formula; space group; system; method; remark; result
Co₃PdFe₃; R3; -; GGA-PBEsol; -; "average DOS within approximately ±0.2 eV of the Fermi level 0.836 states/eV per atom; spin polarization near the Fermi level -62.17 %; largest atomic spin magnetic moment 2.654 μ_B"
LuYO₃; P3m1; ε_[112̄0] = -1%, uniaxial; GGA-PBEsol; doubtful; distance from lutetium to the furthest atom in its first coordination sphere 2.217 Å